First-principles data

r²SCAN predicts that GdRu2P2 in I4/mmm has a mass density of 8.87 g/cm^3, a cohesive energy (E_coh) of 5.79 eV atom⁻¹ and a N(EF) of 0.30 per eV per atom.
r²SCAN gives LiCuSb in F-43m a mass density of 5.89 g/cm^3, an energy above the lowest-energy combination of other phases of 1 meV per atom, a cohesive energy (E_coh) of 3.02 eV atom⁻¹ and a N(EF) of 0.37 per eV per atom.